When InAl2SeS2 [C2/m] is calculated with HSE06+D3(BJ), the shear modulus (Hill average) is 16.63 GPa, the Young's modulus (Hill average) is 42.46 GPa, the highest zone-centre vibration of the computed cell is 487.9 cm⁻¹, the energy of mixing from InAl2S3 and InAl2Se3 in the C2/m structure is -4.164 meV/atom and the Poisson's ratio (Hill average) is 0.276. We ran PET-OMat-S (machine-learned potential) on CdSc2SeTe3 [No. 1] and found that its shear modulus (Hill average) is 6.45 GPa, its Young's modulus (Hill average) is 17.22 GPa, its Poisson's ratio (Hill average) is 0.334, its longitudinal speed of sound in a polycrystal is 2.441 km/s, its transverse speed of sound in a polycrystal is 1.219 km/s and its elastic Debye temperature is 123.0 K. We ran GGA-PBEsol on Zn6Ta3VO16 [Cm] and found that its shear modulus (Hill average) is 41.13 GPa, its Young's modulus (Hill average) is 110.2 GPa, its highest zone-centre vibration of the computed cell is 859.1 cm⁻¹, its energy of mixing from Zn3V2O8 and Zn3Ta2O8 in the Cmce structure is -0.302 meV/atom, its Poisson's ratio (Hill average) is 0.340 and its longitudinal speed of sound in a polycrystal is 5.027 km/s. We ran GGA-PBEsol on Sr2HgF6 [Immm] and found that its shear modulus (Hill average) is 22.96 GPa, its Young's modulus (Hill average) is 62.93 GPa, its highest zone-centre vibration of the computed cell is 342.6 cm⁻¹, its Poisson's ratio (Hill average) is 0.370, its longitudinal speed of sound in a polycrystal is 4.351 km/s and its transverse speed of sound in a polycrystal is 1.974 km/s. We ran PET-OMat-S (machine-learned potential) on Ga2SSe2 [Imm2] and found that its shear modulus (Hill average) is 20.33 GPa, its Young's modulus (Hill average) is 48.09 GPa, its Poisson's ratio (Hill average) is 0.183, its longitudinal speed of sound in a polycrystal is 3.486 km/s, its transverse speed of sound in a polycrystal is 2.171 km/s and its elastic Debye temperature is 242.4 K. When Mo3C2P [No. 155] is calculated with PET-OMAD-S (machine-learned potential), the shear modulus (Hill average) is 165.9 GPa, the Young's modulus (Hill average) is 418.4 GPa, the highest zone-centre vibration of the computed cell is 527.1 cm⁻¹, the energy of mixing from MoP and MoC in the P-6m2 structure is 209.9 meV/atom, the Poisson's ratio (Hill average) is 0.261 and the longitudinal speed of sound in a polycrystal is 7.912 km/s. When Cu2Al2SeSTe2 [No. 5] is calculated with PET-OMat-S (machine-learned potential), the shear modulus (Hill average) is 25.96 GPa, the Young's modulus (Hill average) is 67.68 GPa, the highest zone-centre vibration of the computed cell is 365.6 cm⁻¹, the energy of mixing from CuAlSTe and CuAlSeTe in the I212121 structure is -1.432 meV/atom, the Poisson's ratio (Hill average) is 0.303 and the longitudinal speed of sound in a polycrystal is 4.410 km/s. When ScSb3Se6 [No. 160] is calculated with PET-OMat-S+D3(BJ) (machine-learned potential), the shear modulus (Hill average) is 18.45 GPa, the Young's modulus (Hill average) is 47.32 GPa, the elastic constant C11 is 74.45 GPa, the elastic constant C12 is 27.17 GPa, the elastic constant C13 is 22.51 GPa and the elastic constant C33 is 44.68 GPa. We ran GGA-PBEsol on Rb2SnGeSbBi [No. 8] and found that its shear modulus (Hill average) is 13.48 GPa, its Young's modulus (Hill average) is 34.00 GPa, its highest zone-centre vibration of the computed cell is 192.9 cm⁻¹, its energy of mixing from Rb2Sn2SbBi and Rb2Ge2SbBi in the P3m1 structure is 6.677 meV/atom, its Poisson's ratio (Hill average) is 0.261 and its longitudinal speed of sound in a polycrystal is 2.821 km/s. We ran PET-OMat-S (machine-learned potential) on LuLiSTe [No. 166] and found that its shear modulus (Hill average) is 17.48 GPa, its Young's modulus (Hill average) is 46.71 GPa, its elastic constant C11 is 69.12 GPa, its elastic constant C12 is 43.12 GPa, its elastic constant C13 is 33.07 GPa and its elastic constant C33 is 70.90 GPa. As measured, Te (P3121) at ambient pressure has a shear modulus of 16.7 GPa (polycrystal, 298 K) and a C12 of 9 GPa (single crystal, 293 K, ultrasonic). As measured, Te (hexagonal, P3121) at ambient pressure has a Young's modulus of 40 GPa. As measured, Te (trigonal, P3121) at ambient pressure has a C11 of 32.7 GPa (single crystal, constant electric field) and a C13 of 24.9 GPa (single crystal, 298 K). When Te [No. 152] (at 0.5 GPa) is calculated with r2SCAN meta-GGA, the shear modulus (Hill average) is 13.97 GPa, the Young's modulus (Hill average) is 34.32 GPa, the elastic constant C11 is 27.80 GPa, the elastic constant C12 is 7.54 GPa and the elastic constant C13 is 21.03 GPa. We ran EAM (force field) on Ti4AuAg [No. 123] (remark: doubtful: it relaxed to a cell whose proportions differ from the given one's by over 8%) and found that its shear modulus (Hill average) is 28.41 GPa, its Young's modulus (Hill average) is 78.11 GPa, its elastic constant C11 is 161.0 GPa, its elastic constant C12 is 57.46 GPa, its elastic constant C13 is 93.33 GPa and its elastic constant C33 is 125.3 GPa. We ran PET-OMat-S (machine-learned potential) on Cu2Au7 [No. 162] and found that its shear modulus (Hill average) is 16.58 GPa, its Young's modulus (Hill average) is 47.75 GPa, its elastic constant C11 is 152.7 GPa, its elastic constant C12 is 120.8 GPa, its elastic constant C13 is 120.7 GPa and its elastic constant C33 is 176.1 GPa. When RbOsF6 [No. 166] is calculated with MACE-MPA-0 (machine-learned potential), the shear modulus (Hill average) is 6.13 GPa, the Young's modulus (Hill average) is 14.07 GPa, the elastic constant C11 is 35.28 GPa, the elastic constant C12 is 13.48 GPa, the elastic constant C13 is -0.32 GPa and the elastic constant C33 is 2.64 GPa. When Ru2PdAl3 [No. 65] is calculated with SevenNet-l3i5 (machine-learned potential), the shear modulus (Hill average) is 57.85 GPa, the Young's modulus (Hill average) is 157.2 GPa, the Poisson's ratio (Hill average) is 0.359, the longitudinal speed of sound in a polycrystal is 5.785 km/s, the transverse speed of sound in a polycrystal is 2.712 km/s and the elastic Debye temperature is 379.8 K. When BeZn4S4Se [R3m] is calculated with PET-OMAD-S+D3(BJ) (machine-learned potential), the shear modulus (Hill average) is 34.67 GPa, the Young's modulus (Hill average) is 91.05 GPa, the elastic constant C11 is 127.2 GPa, the elastic constant C12 is 60.57 GPa, the elastic constant C13 is 48.83 GPa and the elastic constant C33 is 161.4 GPa.